Simulation summary

MgCd₂S₂Se (I-4m2, no. 119), +2.4% biaxial strain in the (001) plane by r2SCAN0 → computed lowest direct bandgap 3.355 eV
Mg3BeO4 (Cm) by PBEsol → mh* (harmonic average over directions) 1.121 m_e, Γ-point frequency of the computational cell's topmost phonon branch 717.3 cm⁻¹
Cs2Na2HgAs2 (R-3m) by HSE06 → lowest zone-centre optic mode frequency (negative when imaginary) 26.94 cm⁻¹
zinc monoselenide (P4₂/mnm, no. 136) by PBEsol → heat of formation -0.62 eV/atom; vs observed: ZnSe (F-43m): formation enthalpy -163 kJ/mol (298 K)